Simulation summary

A surface Pt atom (bonded to 9 Pt, and to Al of the adsorbate; 0.1 Å above the adsorbate-free surface's top heavy atom; one of 3 alike) beside reacted AlMe3 (split into CH3Al (on Pt) and 2 × CH3 (on Pt)) on clean Pt(111) surface (coverage 0.94 per nm²) was studied in r2SCAN+rVV10 (remark: other products may be lower), where its Pt-Pt bond length (min) equals 2.74 Å, its longest Pt–Pt bond length equals 2.87 Å and its surface–adsorbate Pt–Al bond length equals 2.45 Å.